Computed values

| Formula | Method | Remark | Segregation energy relative to the same defect in bulk TiN (negative = favourable) [eV] |
|---|---|---|---|
| diffusion of the interstitial H along the Σ13 (510)[001] symmetric tilt grain boundary in rock-salt TiN | PBEsol | not checked against measurements | -2.76 |